Calculated properties

rVV10 gives TiSnS3Se (Pm) a minimum optical phonon frequency ω_min at the Γ point (imaginary modes negative) of -72.75 cm^-1.